First-principles data

| Formula | Case | Functional | Length of the new C-Ti bond in the product [Å] |
|---|---|---|---|
| bare anatase TiO2(101) | reaction AlMe2* → AlMe* + Me* (further dissociation; following AlMe3 → AlMe2* + Me*; the grafted Al is bonded to two O of the surface), 1.16 nm² cell | r2SCAN+rVV10 | 2.08 |